Simulation summary

* SiO2/Si0.5Ge0.5(001) strained to Si, Si dangling bond (backed by two Si and one Ge, a centre of the Pb family) with N in place of the Si near the interface, Si0.5Ge0.5 side of interface 1, d = 0.9 Å: r²SCAN (remark: one site in one model; one charge is only metastable; the same calculation in HSE06 missed its lab check) thermodynamic charge transition level ε(0/-1) referenced to the Si0.5Ge0.5 valence band maximum 1.02 eV, thermodynamic charge transition level ε(0/-2) referenced to the Si0.5Ge0.5 valence band maximum 0.88 eV, thermodynamic charge transition level ε(-1/-2) referenced to the Si0.5Ge0.5 valence band maximum 0.73 eV